First-principles data

* O vacancy near the interface of SiO<sub>2</sub> on the (0001) and (000-1) faces of 4H-SiC, 3.1 Å into the amorphous SiO2 from interface 1, the Si face, (0001), of 4H-SiC against SiO2, total charge +1, reaction: Si-H-Si → Si-Si + H on a nearby anion: DFT (r2SCAN) (remark: one path at one site in one model; not checked against measurements) barrier for the forward reaction 2.39 eV, energy of the transition state relative to the final state 2.05 eV, reaction energy, ΔE 0.33 eV